DFT results

We ran sX-LDA on CoSnTe (P21/c) (on the lattice of RhSnTe) and found that its onset of strong absorption (10 per μm) is 0.656 eV, its reflectance at 589 nm is 51.99 %, its refractive index at 589 nm is 4.148, its extinction coefficient at 589 nm is 2.839, its refractive index at 193 nm is 0.997 and its extinction coefficient at 193 nm is 1.953.

When SrAuO2 (Cmmm) is calculated with revTPSS (remark: doubtful: it includes the strain energy of another functional's geometry), the energy of formation is -1.42 eV/atom.